Computed values

With r2SCAN, we obtain for Au4CaPd2 (I4/mmm) an a of 6.926 Å and a unit cell dimension c of 5.405 Å. With r2SCAN, we obtain for Cd substituting for Al (site 7 of 7) in Cu5Al11 (P4mm) (9.09% Cd) an a of 3.903 Å, a unit cell dimension c of 15.46 Å, an avg. dopant–NN distance (12 neighbors) of 2.832 Å and a per-atom volume change ΔV/V0 of 2.443 %. With PBEsol, we obtain for MnRu7Si4 (Cm) (near configuration) an a of 10.43 Å, a b-axis length of 7.961 Å, a unit cell dimension c of 9.041 Å and a minimum Mn–Mn separation of 2.563 Å. In the lab, Ga3Ti5 (I4/mcm) shows a = 10.218 Å (D8_m (W5Si3 type)). With r2SCAN, we obtain for Ga3Ti5 (I4/mcm) an a of 10.23 Å, a unit cell dimension c of 4.955 Å, a ρ_calc of 5.749 g cm⁻³, a mean distance to the closest neighbouring atom of 2.641 Å and a minimum interatomic distance of 2.478 Å. With r2SCAN, we obtain for Hf4SnC2Bi (P-6m2) an a of 3.381 Å and a unit cell dimension c of 14.33 Å. Calculations on TaMo3Se7Te (Cm) with r²SCAN+rVV10 yield an a of 26.90 Å, a b-axis length of 3.377 Å and a unit cell dimension c of 5.847 Å. Calculations on Cd substituting for Ag in SrAgCuSi2 (I-4m2) (1 in 5) with r2SCAN yield an a of 4.285 Å, a unit cell dimension c of 10.32 Å, an avg. dopant–NN distance (4 neighbors) of 2.611 Å and a per-atom volume change ΔV/V0 of 1.004 %. With r2SCAN, we obtain for AsPSb2Sc4 (P2/m) an a of 6.843 Å, a b-axis length of 3.953 Å and a unit cell dimension c of 6.994 Å. With r2SCAN, we obtain for Ca2Cu2Mg (P-3m1) an a of 4.374 Å and a unit cell dimension c of 7.943 Å. Calculations on Cu5NiPt2 (Pbam) with r2SCAN yield an a of 5.214 Å, a b-axis length of 10.43 Å and a unit cell dimension c of 3.637 Å. Calculations on a gallium-for-silicon substitution (site 2 of 3) in Ge5Si3 (Pm) (1 of 24 replaced) with r2SCAN yield an a of 6.492 Å, a b-axis length of 3.929 Å, a unit cell dimension c of 6.801 Å, an avg. dopant–NN distance (4 neighbors) of 2.430 Å and a per-atom volume change ΔV/V0 of 0.176 %. Calculations on Co substituting for Ni in CdNiC2O6 (R-3) (1 in 7) with r2SCAN yield an a of 4.763 Å, a unit cell dimension c of 15.52 Å, an avg. dopant–NN distance (6 neighbors) of 2.086 Å and a per-atom volume change ΔV/V0 of 0.278 %. Calculations on a copper-for-iridium substitution in Ir2Y5 (P-1) (1 of 8 replaced) with r2SCAN yield an a of 6.542 Å, a b-axis length of 7.172 Å, a unit cell dimension c of 8.596 Å, an avg. dopant–NN distance (8 neighbors) of 3.008 Å and a per-atom volume change ΔV/V0 of 0.366 %. Calculations on a bismuth-for-vanadium substitution in MgO4V2 (I4_1/amd) (1 of 8 replaced) with r2SCAN yield an a of 6.037 Å, a unit cell dimension c of 8.579 Å, an avg. dopant–NN distance (6 neighbors) of 2.293 Å and a per-atom volume change ΔV/V0 of 6.185 %. Calculations on a cadmium-for-silver substitution in delafossite silver aluminium oxide (R-3m) (1 of 7 replaced) with r2SCAN yield an a of 2.881 Å, a unit cell dimension c of 18.59 Å, an avg. dopant–NN distance (2 neighbors) of 2.205 Å and a per-atom volume change ΔV/V0 of 1.115 %. Calculations on Nb substituting for Bi in rhombohedral BiFeO3 (R3c) (1 in 8) with r2SCAN yield an a of 5.547 Å, a unit cell dimension c of 13.95 Å, an avg. dopant–NN distance (6 neighbors) of 2.041 Å and a per-atom volume change ΔV/V0 of -0.507 %. With PBEsol, we obtain for MnRu15Si8 (Cm) an a of 10.49 Å, a b-axis length of 7.944 Å and a unit cell dimension c of 9.016 Å. Calculations on HfN6Ta5 (P-3m1) with r2SCAN yield an a of 2.928 Å and a unit cell dimension c of 17.66 Å. Calculations on Al5Cu2Ni2Ru (P4/mmm) with r2SCAN yield an a of 2.955 Å, a unit cell dimension c of 14.38 Å, a ρ_calc of 6.353 g cm⁻³, a mean distance to the closest neighbouring atom of 2.519 Å and a minimum interatomic distance of 2.492 Å. With r2SCAN, we obtain for In substituting for Ni (site 2 of 2) in alpha-NiMoO4 (C2/m) (1 in 4) an a of 9.724 Å, a b-axis length of 8.781 Å, a unit cell dimension c of 7.795 Å, an avg. dopant–NN distance (6 neighbors) of 2.115 Å and a per-atom volume change ΔV/V0 of 4.290 %. With r2SCAN, we obtain for V7Mo2 (C2/m) an a of 9.491 Å, a b-axis length of 3.027 Å, a unit cell dimension c of 9.059 Å, a ρ_calc of 7.357 g cm⁻³, a mean distance to the closest neighbouring atom of 2.586 Å and a cell angle beta (conventional cell) of 108.0 degrees. Calculations on an arsenic-for-oxygen substitution (next to 6 Sr) in BaO4Sr3 (Pm-3m) (1 of 16 replaced) with r2SCAN yield an a of 5.356 Å, an avg. dopant–NN distance (6 neighbors) of 2.906 Å and a per-atom volume change ΔV/V0 of 4.858 %. With r2SCAN, we obtain for Be substituting for Ga in hexagonal YGaO3 (P63cm) (1 in 6) an a of 6.163 Å, a unit cell dimension c of 11.24 Å, an avg. dopant–NN distance (5 neighbors) of 2.105 Å and a per-atom volume change ΔV/V0 of 0.438 %. With HSE06, we obtain for a chlorine-for-iodine substitution (next to 1 Ge) in GeHgI6K2 (R3) (1 of 24 replaced) an a of 8.254 Å, a unit cell dimension c of 24.57 Å, a mean nearest-neighbor distance dNN of the dopant site of 2.368 Å and a per-atom volume change ΔV/V0 of -1.004 %. Calculations on a scandium-for-yttrium substitution in YAlO3 (yttrium monoaluminate) (R-3c) (1 of 8 replaced) with r2SCAN yield an a of 5.240 Å, a unit cell dimension c of 12.68 Å, an avg. dopant–NN distance (3 neighbors) of 2.141 Å and a per-atom volume change ΔV/V0 of -0.320 %. With r2SCAN, we obtain for a selenium-for-phosphorus substitution (site 1 of 2) in AlAs2B3P2 (P3m1) (1 of 8 replaced) an a of 3.438 Å, a unit cell dimension c of 11.63 Å, an avg. dopant–NN distance (4 neighbors) of 2.209 Å and a per-atom volume change ΔV/V0 of 1.781 %. With r2SCAN, we obtain for CdHgTe2 (P3_121) an a of 4.609 Å and a unit cell dimension c of 21.07 Å. Calculations on Ba2CaPd3Bi4 (P-4m2) with r2SCAN yield an a of 4.864 Å and a unit cell dimension c of 12.15 Å. With r2SCAN, we obtain for Zn substituting for Cu in BaMgCu2Si2 (P-3m1) (5.56% Zn) an a of 4.193 Å, a unit cell dimension c of 7.724 Å, an avg. dopant–NN distance (7 neighbors) of 2.672 Å and a per-atom volume change ΔV/V0 of 0.330 %. Calculations on a lutetium-for-titanium substitution in titanium(IV) oxide-II (Pbcn) (1 of 16 replaced) with r2SCAN yield an a of 4.586 Å, a b-axis length of 5.543 Å, a unit cell dimension c of 4.934 Å, an avg. dopant–NN distance (6 neighbors) of 2.162 Å and a per-atom volume change ΔV/V0 of 2.254 %. Calculations on a vanadium-for-chromium substitution in Cr2Rh (Fd-3m) (1 of 16 replaced) with r2SCAN yield an a of 6.639 Å, an avg. dopant–NN distance (6 neighbors) of 2.372 Å and a per-atom volume change ΔV/V0 of 0.554 %. Calculations on a palladium-for-gold substitution (site 1 of 2) in Ag2Au (P-62m) (1 of 9 replaced) with r2SCAN yield an a of 8.041 Å, a unit cell dimension c of 2.809 Å, an avg. dopant–NN distance (11 neighbors) of 2.828 Å and a per-atom volume change ΔV/V0 of -0.655 %.